Calculated properties

DD-PBE0 on HSE06 geometries gives a Pd atom occupying a Ga lattice site (Pd(Ga)) in wurtzite GaN (P63mc, No. 186) (charge +1, spin 1, about C3v symmetry, nucleus: Ga with 4 N at 1.93 to 2.00 Å, 3.23 Å from the atom with the most spin, mean of 3 alike) a quadrupole coupling eQVzz/h of ⁶⁹Ga of 17.2 MHz and a net spin on the atom (in its Voronoi cell) of 0.004 electrons.

hybrid DFT (HSE06) gives a Ca atom occupying a Ga lattice site (Ca(Ga)) in monoclinic Ga2O3 (charge 0, spin 1/2, on the Ga site with 6 O at a mean 2.00 Å, about C1 symmetry, nucleus: Ga with 6 O at 1.93 to 2.08 Å, 3.51 Å from the atom with the most spin) a quadrupole coupling eQVzz/h of ⁶⁹Ga of 8.23 MHz, a field-gradient asymmetry η of 0.30, a net spin on the atom (in its Voronoi cell) of -0.001 electrons and a net p spin on the atom (in its PAW sphere) of -0.001 electrons.